Computed values

hexagonal magnesium boron nitride
functional: HSE06
computed min. direct gap: 2.53 eV

monoclinic zirconium nitride fluoride (P2_1/c, No. 14)
functional: HSE06+D3
computed min. direct gap: 3.80 eV
density ρ: 5.59 g/cm^3
decomposition energy ΔEd (compound minus competing phases): -59 meV atom⁻¹

orthorhombic CsLuO2 (Pna2_1, No. 33)
functional: HSE06
computed min. direct gap: 4.62 eV

BeTe (P42/mnm)
functional: HSE06
computed min. direct gap: 2.93 eV
density ρ: 4.83 g/cm^3
experiment: BeTe (F-43m): smallest direct gap = 4.1 eV (298 K); BeTe (zincblende, F-43m): density = 5.09 g/cm³ (calculated (X-ray) density)